Simulation summary

| compound | case | theory | remark | out-of-plane strain in the film's middle (relative to the bulk at the same in-plane lattice) [%] |
|---|---|---|---|---|
| tetragonal PbZr0.5Ti0.5O3(001) thin film (space group P4mm) with vanadium (001) top and bottom electrodes shorted together | 16 cation planes thick, ending in (Zr,Ti)O2 below and PbO above, ordered alloy, bcc V strained to fit the film, single domain, polarized away from the top interface | r²SCAN+rVV10 | not checked against measurements; the electrode is strained by up to 5.3%; an interface reacted | -1.0 |